the reaction O2* → 2 O* on Rh(111) precovered with 4.0 Cl per nm² (1.01 nm² cell) was studied in harmonic transition-state theory on RPBE//rev-vdW-DF2 (remark: any barrier to entering the layer is left out), where its log10 of the reaction probability per collision from the gas (300 °C, if the layer doesn't block it) equals -0.2. Within harmonic transition-state theory on r2SCAN+rVV10//rev-vdW-DF2, the reaction MoH2Cp2* → MoHCp2* + H* on Si-terminated tetragonal MoSi2(112) precovered with 15.7 Si per nm² (1.65 nm² cell) (remark: the same calculation in rev-vdW-DF2 missed its lab check on clean surfaces' barriers; the barrier may be far too high, as the path may not begin at the reactant's lowest pose; the search may have missed a lower arrangement of the layer; the layer is metastable; may be too fast, as any rise to the separated fragments isn't counted) is found to have a log10 of the reaction probability per collision from the gas (300 °C) of 0.0. Within harmonic transition-state theory on RPBE//rev-vdW-DF2, the reaction CH3CH2OH* → CH3CHOH* + H* on Mo(110) precovered with 10.7 F per nm² (1.12 nm² cell) (remark: the layer has a lower arrangement that the search missed; the barrier may be too high, as the path starts above the reactants' lowest state; the layer rearranges into a higher form than its reference, and a lower one may exist; any barrier to entering the layer is left out) is found to have a log10 of the reaction probability per collision from the gas (300 °C, if the layer doesn't block it) of -13.8. Within harmonic transition-state theory on r2SCAN+rVV10//rev-vdW-DF2, bond cleavage in HCOOH* yielding COOH* and H* on the (0001) facet of Ru after preadsorption of 1.3 C5H4Et per nm² (1.59 nm² cell) (remark: the same calculation in rev-vdW-DF2 missed its lab check on clean surfaces' barriers; any barrier to entering the layer is left out) is found to have a log10 of the reaction probability per collision from the gas (300 °C, if the layer doesn't block it) of 0.0. Within harmonic transition-state theory on optB88-vdW//rev-vdW-DF2, breakdown of Co(CO)4 already adsorbed on cobalt (0001) into Co(CO)3* and CO* (remark: the same calculation in rev-vdW-DF2 missed its lab check on barriers; it probably has a faster way to split; further bonds break past the saddle) is found to have a log10 of the reaction probability per collision from the gas (300 °C) of 0.0. the reaction C2H4* → CH2CH* + H* on Ir(111) precovered with 7.8 CH per nm² (1.03 nm² cell) was studied in harmonic transition-state theory on r2SCAN+rVV10//rev-vdW-DF2 (remark: the same calculation in rev-vdW-DF2 missed its lab check on clean surfaces' barriers; any barrier to entering the layer is left out), where its log10 of the reaction probability per collision from the gas (300 °C, if the layer doesn't block it) equals 0.0. Within harmonic transition-state theory on RPBE//rev-vdW-DF2, the reaction Cu(acac)2* → Cu(CH3C(O)CHC(CH2)O)(acac)* + H* on Al-terminated θ-CuAl2(001) precovered with 3.8 CH3 per nm² (1.83 nm² cell, acac: acetylacetonate) (remark: the surface itself rearranges; the search may have missed a lower arrangement of the layer; may be too fast, as any rise to the separated fragments isn't counted) is found to have a log10 of the reaction probability per collision from the gas (300 °C, if the layer doesn't block it) of -7.6.